Computed values

Task: estimate the r2SCAN+rVV10 result for Co4Ni3Ag (space group #10).
Answer: DOS within ~0.4 eV of E_F 0.886 states/eV per atom, spin polarization near E_F -69.70 % and largest atomic spin magnetic moment 2.027 μB

Q: What does PBEsol+SOC give for M-gadolinium tantalate(1 1 0) surface (4.8 Å thick film)?
A: The ionisation energy is 5.15 eV.

Task: estimate the r2SCAN meta-GGA result for a neutral O vacancy (site 1 of 6) in ZnO (space group P3m1) (36-atom cell, O-rich).
Answer: defect formation enthalpy ΔH_f 4.13 eV

Q: What does HSE12s give for a freestanding sheet of LaAuSTe (space group #166) (2-layer stack)?
A: The ionisation energy is 5.26 eV.

Task: estimate the DFT (PBEsol) result for AgZnAsO4(1 0 0) surface (space group #82) (12.4 Å thick film).
Answer: CBM depth below vacuum 5.55 eV

When undoped NiMoO4 (C2/m) is measured, the band gap is 2.2 eV.
Q: What does HSE06 hybrid DFT give for Nb incorporated on the Mo sublattice (site 1 of 2) in α-nickel molybdate (substituted fraction x = 1/4)?
A: The computed max. energy gap near E_F is 2.907 eV, the computed energy separation between the highest filled and lowest empty states is 0.000 eV, the net spin magnetization integrated over the cell is 7 μB and the largest atomic spin magnetic moment is 1.705 μB.

Task: estimate the DFT (PBEsol) result for the (110) surface of RuRh4Al5 (space group P4/mmm) (4.2 Å film).
Answer: DOS within ~0.2 eV of E_F 0.719 states/eV per atom

Q: What does DFT (PBEsol) give for Sn3Si8C3 (space group #8)?
A: The DOS within ~0.4 eV of E_F is 0.201 states/eV per atom.

Q: What does r2SCAN meta-GGA give for La5YAs6 (space group #12)?
A: The DOS within ~0.4 eV of E_F is 0.086 states/eV per atom.

Q: What does DFT (PBEsol) give for Co10NiCu (space group P3m1)?
A: The incompressibility is 234 GPa.

Q: What does BLYP give for IrCo4Ni3(11-20) surface (space group #156) (6.3 Å thick film) (remark: doubtful: it includes the strain energy of another functional's geometry)?
A: The specific surface energy is 1.92 J/m^2.

Task: estimate the HSE06 hybrid DFT result for Al incorporated on the Sn sublattice in SnGeO4 (space group #65) (12.5% Al substitution) (remark: doubtful: the cells may be in different spin or electronic states, so their differences needn't come from the stated change).
Answer: computed max. energy gap near E_F 3.071 eV

Task: estimate the MACE-MPA-0 (machine-learned potential) result for potassium borohydride(1 0 0) surface (space group #137) (4.6 Å thick film).
Answer: specific surface energy 0.28 J/m^2

Task: estimate the DFT (PBEsol) result for TaMo2C (space group P63/mmc).
Answer: average volume per atom 13.8 Å³ per atom

Q: What does r2SCAN meta-GGA give for the (110) surface of TaW2Mo (space group P4mm) (4.5 Å film)?
A: The mean nearest-neighbor separation is 2.597 Å, the slab thickness between the outermost nuclei is 2.157 Å and the smallest interatomic separation is 2.560 Å.

Q: What does DFT-LDA give for Cu3In(1 0 0) surface (space group #139) (7.6 Å thick film) (remark: doubtful)?
A: The DOS within ~0.2 eV of E_F is 0.331 states/eV per atom.

Q: What does r2SCAN meta-GGA give for Mg8Pt2Bi3(1 1 0) surface (space group #65) (15.3 Å thick film) (remark: doubtful: it includes the strain energy of another functional's geometry)?
A: The specific surface energy is 0.68 J/m^2.

Task: estimate the DFT (PBEsol) result for the (110) surface of BaVS3 (space group Cmc21) (5.7 Å film).
Answer: DOS within ~0.2 eV of E_F 0.614 states/eV per atom, spin polarization near E_F 78.40 % and largest atomic spin magnetic moment 0.487 μB

Q: What does r2SCAN meta-GGA give for Ag8PdZnAl2 (space group #99) (middle impurity pair)?
A: The DOS within ~0.4 eV of E_F is 0.283 states/eV per atom.

Task: estimate the PET-OMat-S (machine-learned potential) result for Y3Sc2InN6(1 0 0) surface (space group #12) (5.0 Å thick film).
Answer: specific surface energy 2.55 J/m^2

Q: What does r2SCAN meta-GGA give for a neutral Co vacancy (site 2 of 3) in La2Co3RuGe4 (space group P-4m2) (30-atom cell, from the pure elements)?
A: The defect formation enthalpy ΔH_f is 0.71 eV.

Q: What does HSE06 hybrid DFT give for a neutral N vacancy defect (site 1 of 6) in InAl2B3N6 (space group #8) (supercell of 36 atoms)?
A: The computed max. energy gap near E_F is 0.946 eV, the computed energy separation between the highest filled and lowest empty states is 0.946 eV, the net spin magnetization integrated over the cell is 1 μB and the largest atomic spin magnetic moment is 0.099 μB.

Q: What does DFT (PBEsol) give for BaZnGa (space group #62)?
A: The DOS within ~0.4 eV of E_F is 0.646 states/eV per atom.

Task: estimate the DFT (PBEsol) result for As substituting for Ge (next to 5 Ge, 2 Mo and 3 Ti) in TiMo2Ge6 (space group C222) (1 in 24).
Answer: DOS within ~0.4 eV of E_F 0.412 states/eV per atom